First-principles data

| compound | space group | case | measured | theory | remark | result |
|---|---|---|---|---|---|---|
| Lu4AsSb2Bi | P2/m | - | - | PBEsol | - | volume per atom 26.1 Å^3/atom |
| ordered Zr0.75Ti0.25O2 | Pmm2 | - | - | r2SCAN | - | volume per atom 11.0 Å^3/atom |
| LiCuPb2Cl6 | R3 | - | - | r2SCAN | - | me* 1.06 m_0 |
| rutile VO2 | P42/mnm | +1.5% uniaxial strain along [110] | unstrained VO2 (monoclinic): band gap 0.7 eV (semiconducting phase below 67 C) | r2SCAN+rVV10 | - | theoretical Eg 0.00 eV |
| ordered Ba0.5Sr0.5TiO3 | R3m | - | - | PBEsol | - | Voigt–Reuss–Hill shear modulus 63.85 GPa; polycrystalline Young's modulus (Hill) 166.0 GPa; elastic stiffness c11 285.5 GPa; elastic stiffness c12 92.19 GPa; elastic stiffness c13 58.29 GPa |
| Ca3SnF2 | Cmcm | - | - | AM05 | doubtful | mh* (harmonic average over directions) 0.490 m_0 |
| Lu3CP | Cmcm | - | - | r2SCAN-L | - | theoretical Eg 0.00 eV |
| La4GeP2Se | Imma | - | - | r2SCAN | - | theoretical Eg 0.00 eV |